First-principles data

SiO₂/Si(001) (model 3), Si atom (bonded to 3 O at 1.61 to 1.62 Å and 1 Cl at 2.03 Å; bonded to the added Cl; 3.7 Å into the amorphous SiO2 from the interface) at an O dangling bond (backed by one Si) with Cl in place of the O (charge 0; 5.5 Å into the amorphous SiO2 from the interface) in a stack / DFT-HSE06 (remark: one small model of the interface) / intrinsic-atomic-orbital (IAO) charge of Si (ground state): 1.69 e
HfO₂/SiO₂ on strained Si₀.₇₅Ge₀.₂₅(001) lattice-matched in plane to Si, Si atom (bonded to 1 O at 1.62 Å, 1 F at 1.64 Å and 2 Si at 2.34 to 2.38 Å; bonded to the added F; 0.4 Å into the Si0.75Ge0.25 from the Si0.75Ge0.25/SiO2 interface at the channel's upper face) at an O vacancy with added 2 F (charge 0; 0.2 Å into the Si0.75Ge0.25 from the Si0.75Ge0.25/SiO2 interface at the channel's upper face) in a stack / DFT-HSE06 (remark: one small model of the interface; the alloy is an ordered stand-in) / intrinsic-atomic-orbital (IAO) charge of Si (ground state): 1.09 e
nitrided SiO2 on the polar faces of 4H-SiC, Si atom (bonded to 2 O at 1.64 to 1.66 Å, 1 C at 2.00 Å and 1 Si at 2.53 Å; 1.4 Å from the defect's centre; 1.3 Å into the amorphous SiO2 from the interface at the C face (000-1) of 4H-SiC) at an O vacancy (charge 0; 1.5 Å into the amorphous SiO2 from the interface at the C face (000-1) of 4H-SiC) in a stack / DFT-HSE06 (remark: one small model of the interface) / intrinsic-atomic-orbital (IAO) charge of Si (ground state): 1.20 e